spinel MgTi₂S₄ | r2SCAN | nearest-neighbour bond length d(Mg–S): 2.40 Å | nearest-neighbour bond length d(Ti–S): 2.50 Å
Tl₂CdZnBr₆ (space group P1, No. 1) | r²SCAN+rVV10 | nearest-neighbour bond length d(Zn–Br): 2.36 Å | nearest-neighbour bond length d(Cd–Br): 2.55 Å | nearest-neighbour bond length d(Tl–Br): 3.19 Å
TlCu(SeO₄)₂ (space group R3̄, No. 148) | r2SCAN | nearest-neighbour bond length d(Se–O): 1.63 Å | nearest-neighbour bond length d(Cu–O): 1.97 Å | nearest-neighbour bond length d(Tl–O): 2.98 Å
TbFe₅P₃ (space group Pnma, No. 62) | r2SCAN | nearest-neighbour bond length d(Fe–P): 2.26 Å | nearest-neighbour bond length d(Tb–P): 2.83 Å
Nb₂Fe₅GeB₂ (space group P4/mbm, No. 127) | r2SCAN | nearest-neighbour bond length d(Fe–B): 2.09 Å | nearest-neighbour bond length d(Fe–Ge): 2.47 Å | nearest-neighbour bond length d(Nb–B): 2.48 Å
Pd₃Cu₂Au₇ (space group Fmmm, No. 69) | r2SCAN | nearest-neighbour bond length d(Pd–Au): 2.77 Å | nearest-neighbour bond length d(Cu–Au): 2.78 Å | shortest Au–Au bond length: 2.83 Å
CrMn₃Ge (space group Cm, No. 8) | r2SCAN | nearest-neighbour bond length d(Cr–Mn): 2.63 Å | nearest-neighbour bond length d(Mn–Ge): 2.67 Å
RhCu₅Au₂ (space group I4/mmm, No. 139) | r2SCAN | shortest Cu–Cu bond length: 2.54 Å | nearest-neighbour bond length d(Rh–Cu): 2.54 Å | nearest-neighbour bond length d(Cu–Au): 2.69 Å
Rb₂ReBr₂Cl₄ (space group I4/mmm, No. 139) | r²SCAN+rVV10 | nearest-neighbour bond length d(Re–Cl): 2.36 Å | nearest-neighbour bond length d(Re–Br): 2.52 Å | nearest-neighbour bond length d(Rb–Cl): 3.56 Å
PtAu (space group Cmmm) | r2SCAN | shortest Au–Au bond length: 2.79 Å | shortest Pt–Pt bond length: 2.79 Å
CaLaIrCu (space group Amm2, No. 38) | r2SCAN | nearest-neighbour bond length d(Ir–Cu): 2.56 Å | nearest-neighbour bond length d(Ca–Cu): 2.86 Å | nearest-neighbour bond length d(La–Ir): 2.86 Å
Rh2AgSn2 (space group P4/mbm) | r2SCAN | nearest-neighbour bond length d(Rh–Sn): 2.66 Å | nearest-neighbour bond length d(Rh–Ag): 2.92 Å
BaAuZn₂Ga (space group Imm2, No. 44) | r2SCAN | nearest-neighbour bond length d(Au–Ga): 2.63 Å | nearest-neighbour bond length d(Zn–Ga): 2.63 Å | nearest-neighbour bond length d(Ba–Au): 3.42 Å
Ca₂Pt₂Bi (space group C2/c, No. 15) | r2SCAN | shortest Pt–Pt bond length: 2.62 Å | nearest-neighbour bond length d(Pt–Bi): 2.77 Å | nearest-neighbour bond length d(Ca–Pt): 2.99 Å
CsSb4Cl13 (space group I-4) | r²SCAN+rVV10 | nearest-neighbour bond length d(Sb–Cl): 2.38 Å | nearest-neighbour bond length d(Cs–Cl): 3.42 Å
Li₄NiFeO₆ (space group C2, No. 5) | r²SCAN+U | nearest-neighbour bond length d(Ni–O): 1.86 Å | nearest-neighbour bond length d(Fe–O): 1.87 Å | nearest-neighbour bond length d(Li–O): 1.99 Å
TlCoTiS₃ (space group P2₁/m, No. 11) | r2SCAN | nearest-neighbour bond length d(Co–S): 2.23 Å | nearest-neighbour bond length d(Ti–S): 2.39 Å | nearest-neighbour bond length d(Tl–S): 3.02 Å
Y₄GaSe₃ (space group Cmmm, No. 65) | r2SCAN | nearest-neighbour bond length d(Y–Ga): 2.82 Å | nearest-neighbour bond length d(Y–Se): 2.91 Å
Mn5As4 (space group Cmc21) | r2SCAN | nearest-neighbour bond length d(Mn–As): 2.49 Å
Ca₂Lu₂Sn₂O (space group I4/mmm, No. 139) | r2SCAN | nearest-neighbour bond length d(Lu–O): 2.30 Å | nearest-neighbour bond length d(Ca–O): 2.82 Å | nearest-neighbour bond length d(Lu–Sn): 3.15 Å
Yb₃Rh₃Ga₈ (space group Immm, No. 71) | r2SCAN | nearest-neighbour bond length d(Rh–Ga): 2.52 Å | nearest-neighbour bond length d(Yb–Ga): 3.00 Å | nearest-neighbour bond length d(Yb–Rh): 3.00 Å
LaPt2Si2 (space group P4/nmm) | r2SCAN | nearest-neighbour bond length d(Pt–Si): 2.46 Å | nearest-neighbour bond length d(La–Si): 3.22 Å
PuHfF7 (space group P21) | r²SCAN+U | nearest-neighbour bond length d(Hf–F): 1.99 Å | nearest-neighbour bond length d(Pu–F): 2.28 Å
RaBeCl₄ (space group Pnna, No. 52) | r²SCAN+rVV10 | nearest-neighbour bond length d(Be–Cl): 2.02 Å | nearest-neighbour bond length d(Ra–Cl): 3.22 Å